Simulation summary

| compound | symmetry | system | functional | remark | result |
|---|---|---|---|---|---|
| Zr3Ru4Ga | #166 | - | PBEsol | - | density of states within about 0.4 eV of the Fermi energy 0.399 states/eV per atom |
| Ni5Si2 | Cccm | - | PET-OMat-S (machine-learned potential) | - | G_Hill 52.34 GPa; VRH Young's modulus 144.3 GPa; Voigt-Reuss-Hill Poisson ratio ν_VRH 0.379; v_L (polycrystal) 5.996 km s⁻¹; transverse wave speed c_T in a polycrystalline solid 2.648 km s⁻¹; elastic Debye temperature θ_D 398.8 K |
| Ta2WMn | #51 | - | PBEsol | - | average volume per atom 15.3 Å³/atom |
| RhIn2 | #140 | (101) surface, film thickness 6.4 Å | HSE06 | doubtful: it includes the strain energy of another functional's geometry | surface energy 0.89 J/m2 |
| Pd9Au2Zn | #123 | substitutional Li impurity at the Pd site (Li_Pd) (site 1 of 4), 1/18 substitution | HSE06 | - | density of states within about 0.4 eV of the Fermi energy 0.638 states/eV per atom |
| Cs2I3BrF2 | #107 | - | PET-MAD-S 1.6 (machine-learned potential) | - | maximum zone-centre phonon frequency ω_max of the modelled cell 295.9 cm-1; formation energy referenced to the P4/mmm phases of CsI2F and CsBr2F -21.35 meV/atom |
| LaSiO3F | P-62m | - | PBEsol | - | directional harmonic mean hole mass ⟨1/m_h*⟩⁻¹ 2.490 m0 |
| BaCu3O4 | #65 | - | PBEsol+DMFT | - | largest long-lived d-shell local moment in the paramagnetic state 0.455 μ_B; maximum instantaneous local moment of a d shell 0.909 μ_B |
| CuAlSSe | I212121 | Ga substituting for Al, 1 in 8 | r2SCAN | - | substitution energy E_sub 0.89 eV |
| CuGa2AsSe2 | #36 | - | PBEsol | - | compression modulus 63 GPa |
| Ba2Ag3GaAl4 | C222 | - | BEEF-vdW | - | density of states within about 0.4 eV of the Fermi energy 0.576 states/eV per atom |
| IrZn8 | #139 | (100) surface, film thickness 16.3 Å | HSE06 | doubtful: it includes the strain energy of another functional's geometry | surface energy 0.92 J/m2 |